DFT results

compound	symmetry	functional	ΔE<sub>f</sub> [eV per atom]
Sb<sub>4</sub>As<sub>2</sub>Te<sub>3</sub>	R-3m	r2SCAN+D4	-0.04